- Fe7Hf2 (space group C2/m, monoclinic): DFT (r2SCAN) unit-cell edge length a 4.803 angstrom, lattice parameter b 8.389 angstrom, c lattice constant 6.314 angstrom, ρ_calc 10.12 g/cm3, average nearest-neighbor distance 2.522 angstrom, β angle of the conventional unit cell 105.3 degrees